a bilayer heterojunction with a BN top layer and a polar CuBiP2Se6 bottom layer (√7×√7 on 1×1 cells, rotated by 19°, the polar layer strained to fit) was studied in r2SCAN+rVV10 (remark: not checked against measurements), where its CuBiP2Se6 layer strain (biaxial) equals 0.77 %, its magnitude of the electrostatic potential step across a lone CuBiP2Se6 layer on this lattice equals 0.280 V and its BN layer strain (biaxial) equals 0.00 %.

An O atom (bonded to 2 Ga and 2 Zn; 2.83 Å from the defect) at an O vacancy holding one H (charge +1; as H on metal; the missing O was bonded to 2 In, 1 Ga and 1 Zn; nearest metals In at 2.1 Å, Zn at 2.2 Å, Ga at 2.2 Å, In at 2.8 Å and Ga at 3.3 Å) in amorphous InGaZnO4 (cooled at 3 K/ps) was studied in r2SCAN meta-GGA (remark: such values missed their lab check; a learned potential made the glass; includes a lasting rearrangement of the glass), where its oxygen-17 quadrupolar coupling C_Q equals 2.98 MHz and its asymmetry parameter of the nuclear quadrupole interaction equals 0.57.

The reaction O-H* + Ru(EtCp)2 → O-Ru(EtCp)* + EtCpH (Ru(EtCp)2 = bis(ethylcyclopentadienyl)ruthenium) at a full inhibitor layer of bis(dimethylamino)dimethylsilane (bound by SiMe2(NMe2)2 + H* → SiC4H12N* + C2H7N; 0.7 per nm²) on methylated amorphous SiO2 as a model for SiOCH, with 2.8 Si–CH3 nm⁻² and 1.4 OH nm⁻² (cell footprint 1.45 nm², gas pressure set to 10 Pa) was studied in transition-state theory on optB88-vdW//r2SCAN+rVV10 (remark: not checked against measurements; an unconfirmed saddle; one patch of a glass that a learned potential made; the slab may have a lower form; with estimated vibrations), where its Arrhenius activation energy referenced to the adsorbed state at 250 °C equals 2.14 eV, its common logarithm of the forward reaction rate coefficient (per second, from the adsorbed state) at 250 °C equals -7.5, its log10 k_r (reverse reaction, k_r in s⁻¹) at 250 °C equals 7.5 and its log10 of the reactive sticking probability at 250 °C equals -18.9.

The initial uptake of MoCl5 after the inhibitor pyridine (100 Pa; a layer with a one-molecule gap in each cell wherever it stays) on bare Mo(110) vs. methylated a-SiO2 as a SiOCH model (2.8 nm⁻² Si-CH3, 1.4 nm⁻² OH) (P_prec = 10 Pa) was studied in transition-state theory on rev-vdW-DF2//r2SCAN+rVV10 (no better than guessing on published processes) (remark: this method missed its lab check on sticking probabilities; first steps on ideal surfaces, not a film's selectivity; one patch of a glass that a learned potential made; the limits are for a further step that takes 1 s or no time; the slab may have a lower form; this approach missed its lab check on selectivity; uptake on Mo(110) may be too high), where its lower limit of log_10[R_uptake(Mo(110))/R_uptake(SiOCH)] at 550 °C equals 1.4 and its upper limit of the log10 uptake-rate ratio Mo(110)/SiOCH at 550 °C equals 4.4.

F on O's site in HfO2 (space group Pca21) (charge 0, spin 1/2, on the O site with 3 Hf at a mean 2.10 Å, about C1 symmetry, nucleus: Hf with 7 O at 2.03 to 2.27 Å, 5.77 Å from the atom with the most spin) was studied in HSE06 hybrid DFT (remark: hardly checked against measurements for such a metal; this charge is never the stable one; the electron may be partly the host's own; the orbital term is left out, and may be large; the isotropic part lacks core polarization), where its ¹⁷⁷Hf Fermi contact hyperfine interaction equals 14.0 MHz and its ¹⁷⁷Hf dipolar HFC A_dip (A∥ = A_iso + 2A_dip) equals 0.35 MHz.

An O atom (of a hydroxyl; neighbours In at 2.15 Å (which has 6 O), In at 2.18 Å (6 O), In at 2.54 Å (6 O); H at 0.993 Å; 0.99 Å from the defect) at interstitial H (charge +1; as a hydroxyl; nearest metals In at 2.6 Å, Zn at 2.6 Å, In at 2.7 Å, In at 2.9 Å and In at 3.0 Å) in amorphous In-Zn oxide (In:Zn = 1:1) was studied in r2SCAN meta-GGA (remark: not checked against measurements; a learned potential made the glass; includes a lasting rearrangement of the glass; without the cell's charged background, about 0.2 eV higher per unit of positive charge; with the core hole its sign may differ), where its initial-state contribution to the O 1s binding energy shift from the average over O atoms in the defect-free film equals 0.74 eV and its O 1s binding energy shift without final-state effects, relative to the same atom in the absence of the defect equals 0.99 eV.

Within ωB97M-V//r2SCAN+rVV10, the reaction [C4H9S]* + Hf(NMe2)4 → NMe2* + [C4H9S]Hf(NMe2)3 (Hf(NMe2)4 = tetrakis(dimethylamido)hafnium) at a full inhibitor layer of butanethiol (bound by BuSH + OH* → C4H9S* + H2O; 3.0 per nm²) on monoclinic ZrO2(-111), hydroxylated (4.5 bridging OH per nm²) (1.33 nm² surface unit cell) (remark: not checked against measurements) is found to have a ΔE, separated reactants → separated products of 0.75 eV.

Within rev-vdW-DF2, the reaction CH* → C* + H* on Ni-terminated δ-Ni2Si(100) (axes b < a < c) is found to have a stretched C-H bond length in the TS geometry (bond breaking) of 1.90 Å, an imaginary frequency of the transition state (magnitude, rigid slab) of 585 1/cm, a q_ads(TS), net Bader charge of -1.00 e and a ZPE correction to E_a,fwd of -0.16 eV.

Within r2SCAN with semicore states, an O atom (bonded to 3 In at 2.08 to 2.10 Å) in In2O3 with an amorphous structure (pristine, quenched model 1) (remark: such values missed their lab check; a learned potential made the glass) is found to have an oxygen-17 quadrupolar coupling C_Q of -2.29 MHz.

Within r2SCAN meta-GGA, LuCoGa5 (space group P4/mmm) (r2SCAN structure) is found to have a mean Fermi velocity v_F of 7.88 ×10⁵ m/s.

the Zn⁺ + I⁻ ion-pair channel in gas-phase electron–ZnI collisions was studied in ωB97M-V//ωB97X-D3(BJ) (remark: not checked against measurements), where its thermochemical threshold E_th(0 K) equals 7.49 eV.

One CH4 molecule in amorphous SiO2 with one OH group to six Si (modelled as Si36O75H6) (at one cell's lowest site, centred 3.13 Å from the nearest atom of the undisturbed glass, closest contact H to O 2.43 Å, at rest) was studied in r2SCAN+rVV10 (remark: the glass is a bond-switching model), where its q_Bader(molecule) equals 0.01 e, its longest molecular bond length equals 1.091 Å, its maximum host-atom displacement equals 0.12 Å and its glass strain energy equals 0.03 eV.

Mg at a substitutional site in diamond (C) (atoms exchanged with reservoirs of the pure elements) was studied in rev-vdW-DF2 with HSE06 band edges (remark: not converged with the cell's size; not checked against measurements), where its formation energy with the Fermi level at midgap equals 10.76 eV and its favoured charge state with the Fermi energy at the middle of the band gap equals -1 e.

CO(ad) → C(ad) + O(ad) on Mo(110) (CO precoverage: 7.1 nm⁻²) (1.12 nm² surface supercell) was studied in optB88-vdW//rev-vdW-DF2 (remark: the same calculation in rev-vdW-DF2 missed its lab check on clean surfaces' barriers; the layer rearranges into a higher form than its reference, and a lower one may exist; the barrier may be too high, as the path starts above the reactants' lowest state), where its E_a,rev (from separately adsorbed products) equals 2.85 eV.

Within rev-vdW-DF2//r2SCAN+rVV10, the reaction 1/2 S2(g) → S(surface) on clean Ir(111) surface after uptake of 15.7 S atoms/nm² (surface unit cell of 0.76 nm²) (remark: r2SCAN+rVV10 missed its lab check; a rebuilt layer, which a real surface needn't reach) is found to have a cumulative average reaction energy up to this coverage, starting from zero of -1.48 eV and an incremental reaction energy, averaged from 11.8 per nm² up to this coverage of -0.59 eV.

Within r2SCAN meta-GGA, ZrPd2 (space group #139) (r²SCAN geometry) (remark: the lattice has imaginary phonons at 295 K in one or more functionals) is found to have a mean Fermi velocity v_F of 5.23 ×10⁵ m/s.

Within r2SCAN meta-GGA, Zn on Ga's site at the Ga core of the 90° Shockley partial in GaP (space group F-43m) (Burgers vector 1/6⟨112⟩, line along ⟨110⟩, glide plane (111), core structure: glide set, with the double-period reconstruction, one defect per 15.4 Å of line) (remark: this method missed its lab check in Si; includes the potential of a charged line, which depends on the cell) is found to have a binding energy to the dislocation in charge state -1 (positive = attractive) of -0.08 eV.

Li_i in amorphous Al2SiO5 (ensemble mean over amorphous models, lowest-energy site in each) was studied in DD-PBE0 on r2SCAN geometries (remark: not checked against measurements; a learned potential made the glass; charge or spin leaves the guest in some cells; an electronic state is unsure), where its (0/+) thermodynamic transition level above the valence band edge equals 6.92 eV.

gaseous Ru(CO)5 (name: pentacarbonylruthenium) was studied in PBE0-D3(BJ)//ωB97X-D3(BJ) (remark: not checked against measurements), where its VIE equals 8.60 eV, its first adiabatic ionization energy equals 7.63 eV, its electron affinity E(optimized neutral) − E(optimized anion) equals 0.81 eV and its anion VDE equals 2.08 eV.

Within r2SCAN+rVV10, the reaction O-[C4H12NSi]* + MoCl5 → O-MoCl4* + [C4H12NSi]Cl at a full inhibitor layer of bis(dimethylamino)dimethylsilane (bound by SiMe2(NMe2)2 + H* → SiC4H12N* + C2H7N; 1.8 per nm²) on amorphous Al2O3 with 7.2 OH per 100 Å² of surface (1.11 nm² surface unit cell) (remark: not checked against measurements; an unconfirmed saddle; one patch of a glass that a learned potential made; other bonds change too; the slab has a lower form) is found to have an E_TS relative to the separated reactants of 0.37 eV and a surface reaction barrier starting from the adsorbed state of 1.04 eV.

Within rev-vdW-DF2, SiClOC(CH3)(CHC(CH3)(O)) adsorbed on Co/Si-terminated CoSi(100) (remark: this method missed its lab check) is found to have a formation energy with respect to gaseous CH4, H2O, SiH4, HCl and H2 of 1.74 eV.

Within HSE06//r2SCAN+rVV10, the removal of one surface atom as SiCl2(g) on Si(111) with one H on every top Si atom after H→Cl exchange of 2.6 per nm² (surface unit cell of 1.15 nm²) (remark: not checked against measurements; an upper bound) is found to have a removal energy of the most easily removed site found, with surface species providing any ligands of 6.32 eV.

HfO2 (polar orthorhombic Pca2₁) doped with Al on 12.5% of the cation sublattice and charge-balanced by vacancies on 3.12% of O sites (cell and ions relaxed to zero stress, single Hf28Al4O62 SQS cell) was studied in r2SCAN+rVV10 (remark: not checked against measurements; a more distorted form of the stress-free polar phase is lower), where its tr(ε_∞)/3 equals 4.50.

A substrate-free layer, 0.64 nm thick, parallel to the (0001) plane of Ru (space group #194) (3-atomic-layer slab, ordered N adsorption on the top side at a coverage of 7.9 × 10¹⁴ atoms/cm²) was studied in r2SCAN meta-GGA, where its perpendicular offset Δz of N above the highest-lying atom of the film equals 1.07 Å and its shortest N–Ru adsorbate–substrate distance equals 1.89 Å.